Calculated properties

rev-vdW-DF2//r2SCAN+rVV10 gives tricarbonyl(trimethylenemethane)ruthenium adsorbed on a full inhibitor layer of ethanethiol (bound by EtSH → C2H5S* + ½ H2; 6.3 per nm²) on bare Ru(0001) (1.57 nm² cell) (remark: not checked against measurements) a molecular adsorption energy (negative if bound) of -0.28 eV.
ωB97M-V//r2SCAN+rVV10 gives bis(2,4-dimethylpentadienyl)ruthenium adsorbed on a full inhibitor layer of acetic acid (bound by AcOH + OH* → C2H3O2* + H2O; 3.4 per nm²), less one molecule per cell, on amorphous SiO2 with 4.1 OH per 100 Å² of surface (simulation cell cross-section 1.45 nm²) (remark: not checked against measurements; one patch of a glass that a learned potential made; the slab has a lower form) a molecular adsorption energy (negative if bound) of -0.85 eV.
r2SCAN+rVV10 predicts that MoO2Cl2 adsorbed on a full inhibitor layer of acetic acid (bound by AcOH → C2H3O2* + ½ H2; 7.4 per nm²), less one molecule per cell, on clean W(110) (simulation cell cross-section 1.48 nm²) (remark: not checked against measurements; the inhibitors move aside, over an unknown barrier) has a molecular adsorption energy (negative if bound) of -1.60 eV.
optB88-vdW//r2SCAN+rVV10 predicts that tetrakis(dimethylamido)titanium adsorbed on a full inhibitor layer of acetylacetone (enol) (bound by Hacac + NH2* → C5H7O2* + NH3; 3.4 per nm²), less one molecule per cell, on amorphous Si3N4 with surface densities of 4.3 NH2 and 4.3 NH per nm² (simulation cell cross-section 1.16 nm²) (remark: not checked against measurements; one patch of a glass that a learned potential made; the slab has a lower form) has a molecular adsorption energy (negative if bound) of -0.79 eV.